First-principles data

At the LAK on r2SCAN geometries level, an O atom (neighbours Ga at 1.92 Å (which has 4 O), Zn at 1.94 Å (4 O), Ga at 2.00 Å (4 O), Ga at 2.18 Å (5 O); 2.53 Å from the defect) at interstitial H (charge 0; as H on metal; nearest metals Zn at 1.8 Å, Zn at 2.1 Å, In at 2.6 Å, Zn at 2.8 Å and In at 3.1 Å) in InGaZnO₄ quenched into the amorphous state at 3 K ps⁻¹ (remark: a learned potential made the glass; the structure isn't a minimum in HSE06; this form is never the stable one in HSE06) shows an isotropic ¹⁷O hyperfine coupling of -22.4 MHz, a principal ¹⁷O hyperfine value (smallest in size) of -12.7 MHz, a principal ¹⁷O hyperfine value (middle in size) of -12.8 MHz and a principal ¹⁷O hyperfine value (largest in size) of -41.7 MHz.